Computed values

1. tetragonal Sb3S4 [P4/mmm, #123]: r²SCAN+rVV10 volume 24 Å³/atom
2. monoclinic CsBiMoSe5 [P2_1, #4]: r²SCAN density 5.42 g/cm³, energy above competing phases 64 meV/atom, cohesive energy 3.34 eV/atom